Simulation summary

RhTi₂Te₄ [C2/m] was studied in r²SCAN, where its magnetic moment equals 0.00 μB/atom.

ordered Cs₁.₅Rb₀.₅H [R3̄m] was studied in r2SCAN+rVV10, where its magnetic moment equals 0.00 μB/atom.

Hf₁₆Zr₈Ge₇RuO₆₄ [P4̄2m] was studied in r²SCAN, where its magnetic moment equals 0.00 μB/atom.

Within r²SCAN, Pd₃SnGeSb [Pnma] is found to have a magnetic moment of 0.00 μB/atom.

Within r2SCAN+rVV10, RaBaCuScO₃Te [P4mm] is found to have a magnetic moment of 0.00 μB/atom.

AgPtO₃ [Cmcm] was studied in r2SCANh (remark: the magnetic order is undecided), where its magnetic moment equals 0.20 μB/atom.

Within r2SCAN+rVV10, Sn(SO₄)(SeO₄) [P3̄] is found to have a magnetic moment of 0.00 μB/atom.

Within r2SCAN+rVV10, Mg3S8 [R-3] is found to have a magnetic moment of 0.00 μB/atom.